Crystal  Functional  Remark  Result
cyclo[CH(SiCl$_3$)CHCHCHCH](ads) → C5H5(ads) + SiCl$_3$(ads) over Si-terminated NbSi$_2$ (10$\bar{1}$2)  harmonic transition-state theory on optB88-vdW//rev-vdW-DF2  the same calculation in rev-vdW-DF2 missed its lab check on barriers  log10 of the forward rate constant in s⁻¹ at 200 °C -2.0; log10 of the forward rate constant in s⁻¹ at 300 °C 0.6; log10 of the forward rate constant in s⁻¹ at 400 °C 2.5; log10 k$_b$ (s⁻¹ per site, unit coverages) at 300 °C -2.8; log₁₀ of the surface reaction probability per collision from the gas phase at 300 °C -6.9
gas-phase dissociative electron attachment e⁻ + La(SMe)3 → La(SMe)2 + SMe⁻  r2SCAN-D4//ωB97X-D3(BJ)  not checked against measurements  thermochemical threshold E$_{th}$(0 K) 2.03 eV